Within ωB97M(2)//PBE0-D3(BJ), the gas-phase reaction ZnCl(OSiH3) → ZnCl + OSiH3 (remark: not checked against measurements) is found to have an enthalpy of bond dissociation at 298 K of 432.5 kJ/mol.
Within CCSD(T)//PBE0-D3(BJ), the gas-phase reaction SnH3Cl → SnH2Cl + H is found to have an enthalpy of bond dissociation at 298 K of 314.4 kJ/mol.
Within ωB97M-V//PBE0-D3(BJ), the gas-phase reaction ZnCl(NHMe) → ZnCl + NHMe (remark: not checked against measurements) is found to have an enthalpy of bond dissociation at 298 K of 303.6 kJ/mol, a reaction free energy at 298 K and 1 bar of 259 kJ/mol, a reaction free energy at 500 K and 1 bar of 227 kJ/mol and a reaction free energy at 700 K and 1 bar of 196 kJ/mol.
Within r2SCAN-D4//PBE0-D3(BJ), the gas-phase reaction SiEt3 → SiEt2 + Et is found to have an enthalpy of bond dissociation at 298 K of 255.3 kJ/mol.
the gas-phase reaction Hf(NMe2)(OH)3 → Hf(OH)3 + NMe2 was studied in r2SCAN-D4//PBE0-D3(BJ) (remark: not checked against measurements), where its enthalpy of bond dissociation at 298 K equals 351.4 kJ/mol.
the gas-phase reaction B(SiH3)3 → B(SiH3)2 + SiH3 was studied in CCSD(T)//PBE0-D3(BJ) (remark: not checked against measurements), where its enthalpy of bond dissociation at 298 K equals 337.2 kJ/mol.
Within ωB97M(2)//PBE0-D3(BJ), the gas-phase reaction Ag(hfac)(CNMe) → Ag(hfac) + CNMe (CNMe: methyl isocyanide, hfac: hexafluoroacetylacetonato) (remark: not checked against measurements) is found to have an enthalpy of bond dissociation at 298 K of 147.3 kJ/mol.
Within CCSD(T)//PBE0-D3(BJ), the gas-phase reaction V(iPr)Cl3 → VCl3 + iPr (remark: the program warned about an electronic state) is found to have an enthalpy of bond dissociation at 298 K of 197.7 kJ/mol.
the gas-phase reaction ScCl3(SMe2) → ScCl3 + Me2S was studied in PBE0-D3(BJ) (remark: not checked against measurements), where its enthalpy of bond dissociation at 298 K equals 132.3 kJ/mol and its molar reaction entropy Δ_rS_m at 298 K and 1 bar equals 151 J/(mol K).
the gas-phase reaction Si(NMe2)3(acac) → Si(NMe2)3 + acac (acac: acetylacetonato) was studied in ωB97M-V//PBE0-D3(BJ) (remark: not checked against measurements), where its enthalpy of bond dissociation at 298 K equals 433.5 kJ/mol, its reaction free energy at 298 K and 1 bar equals 369 kJ/mol, its reaction free energy at 500 K and 1 bar equals 323 kJ/mol and its reaction free energy at 700 K and 1 bar equals 278 kJ/mol.
the gas-phase reaction Mg(OMe)2 → Mg(OMe) + OMe was studied in ωB97M-V//PBE0-D3(BJ) in PySCF (remark: not checked against measurements), where its enthalpy of bond dissociation at 298 K equals 390.9 kJ/mol.
the gas-phase reaction BEt3 → BEt2 + Et was studied in PBE0-D3(BJ) (remark: not checked against measurements), where its enthalpy of bond dissociation at 298 K equals 401.4 kJ/mol and its molar reaction entropy Δ_rS_m at 298 K and 1 bar equals 208 J/(mol K).
Within r2SCAN-D4//PBE0-D3(BJ), the gas-phase reaction Cu(iPr-amd) → Cu + iPr-amd (iPr-amd: N,N'-diisopropylacetamidinato) (remark: not checked against measurements) is found to have an enthalpy of bond dissociation at 298 K of 259.9 kJ/mol.
Within PBE0-D3(BJ), the gas-phase reaction TiCl4(thf) → TiCl4 + THF (thf: tetrahydrofuran) (remark: not checked against measurements) is found to have an enthalpy of bond dissociation at 298 K of 51.2 kJ/mol and a molar reaction entropy Δ_rS_m at 298 K and 1 bar of 161 J/(mol K).
Within ωB97M-V//PBE0-D3(BJ), the gas-phase reaction GeMe2F2 → GeMe2F + F is found to have an enthalpy of bond dissociation at 298 K of 554.5 kJ/mol, a reaction free energy at 298 K and 1 bar of 510 kJ/mol, a reaction free energy at 500 K and 1 bar of 480 kJ/mol and a reaction free energy at 700 K and 1 bar of 450 kJ/mol.
the gas-phase reaction Ti(OEt)4 → Ti(OEt)3 + OEt was studied in r2SCAN-D4//PBE0-D3(BJ) (remark: not checked against measurements), where its enthalpy of bond dissociation at 298 K equals 395.2 kJ/mol.